Calculated properties

Task: estimate the N12 result for VIr2Te4Se2 (Cm) (remark: doubtful: it includes the strain energy of another functional's geometry).
Answer: excess enthalpy over a mechanical mixture of C2/m VIr₂Te₆ and C2/m VIr₂Se₆ 31.84 meV per atom